BaCu2Sb2 in P4/nmm, neutral Ba vacancy, 30-atom cell by r2SCAN+SOC → density of electronic states g(E) within roughly 0.4 eV on either side of the Fermi level 0.372 states/eV per atom
Heusler Co<sub>2</sub>MnGa in Fm-3m, No. 225, Ge<sub>Ga</sub>, substituted fraction x = 1/8 by PBEsol → density of electronic states g(E) within roughly 0.4 eV on either side of the Fermi level 0.641 states/eV per atom, spin polarisation of the electronic states near the Fermi level 61.20 %, total spin magnetic moment of the cell 33.47 Bohr magnetons, maximum atom-resolved spin moment 2.747 Bohr magnetons
VPt<sub>6</sub>Pd in P4/mmm, No. 123, neutral Va<sub>V</sub>, supercell size: 32 atoms by r2SCAN → density of electronic states g(E) within roughly 0.4 eV on either side of the Fermi level 1.030 states/eV per atom
PtPdTe<sub>3</sub>S, Cu<sub>Pt</sub> in a sheet, substituted fraction x = 1/4 by HSE06 → density of electronic states g(E) within roughly 0.4 eV on either side of the Fermi level 0.293 states/eV per atom
Y<sub>12</sub>SiGeTe<sub>6</sub>Se<sub>4</sub> in C2/m, No. 12 by r2SCAN+SOC → density of electronic states g(E) within roughly 0.4 eV on either side of the Fermi level 0.394 states/eV per atom
Pd<sub>2</sub>Ge<sub>3</sub> in Pnma, No. 62, Co<sub>Pd</sub> (6-fold site), Co doping level: 6.25% by HISS → density of electronic states g(E) within roughly 0.4 eV on either side of the Fermi level 0.184 states/eV per atom
δ-Al3Ni2 in P-3m1 by HSE06 → density of electronic states g(E) within roughly 0.4 eV on either side of the Fermi level 0.219 states/eV per atom
Ru2Al3 in I4/mmm, Au substituting for Al (next to 6 Al and 8 Ru), 1 in 15 by optB88-vdW → density of electronic states g(E) within roughly 0.4 eV on either side of the Fermi level 0.296 states/eV per atom